Simulation summary

chlorine substituting for oxygen in amorphous InGaZnO4, E_F = CBM, chemical-potential references ½Cl2, ½O2; HISS (remark: a learned potential made the glass; not checked against measurements); standard deviation of the formation energy over sites, charge state +1 0.65 eV